| Compound | Space group | Case | Method | Remark | Result |
|---|---|---|---|---|---|
| c-boron nitride | - | Mg_B-Si_B | PBE0 | - | transition level above valence band (+1/0) 0.50 eV |
| AgInMg2Te4 | #121 | v_Te | DD-RSH-CAM | - | transition level above valence band (+2/0) 1.06 eV; transition level below conduction band (+2/0) 1.47 eV; transition level above valence band (0/-1) 2.34 eV; transition level below conduction band (0/-1) 0.19 eV; transition level above valence band (-1/-2) 2.44 eV; transition level below conduction band (-1/-2) 0.09 eV |
| Bi(BF4)3 | P63/m | F vacancy, site 6h at 0.02 0.47 0.25 | DD-RSH-CAM | - | transition level above valence band (+1/0) 8.39 eV; transition level below conduction band (+1/0) 3.27 eV |
| HfO2 | Pca21 | Sc on Hf's site next to Ta on Hf's site | HSE06 | some electrons of Sc_Hf–Ta_Hf(-4) may be the host's own | transition level above valence band (-2/-4) 5.43 eV; transition level below conduction band (-2/-4) 0.66 eV |
| bismuth tantalate (BiTaO4) | #52 | N_O, Wyckoff 8e, x = 0.08, y = 0.1, z = 0.91 | HSE06 | further charges may be stable | transition level above valence band (+3/-1) 1.72 eV; transition level below conduction band (+3/-1) 2.73 eV |
| BiSnSbO6 | P312 | N on O's site | DD-RSH-CAM | - | transition level above valence band (0/-1) 1.89 eV; transition level below conduction band (0/-1) 2.33 eV |
| ullmannite-type BiIrSe | - | F_Se | r²SCAN with HSE06 band edges | further charges may be stable | transition level above valence band (+1/0) 1.17 eV; transition level below conduction band (+1/0) 0.01 eV |
| SSc2Se2 | #12 | Mg_Sc, Wyckoff position 2d (0, 0.5, 0.5) | DD-RSH-CAM | - | transition level above valence band (0/-1) 0.01 eV; transition level below conduction band (0/-1) 1.79 eV |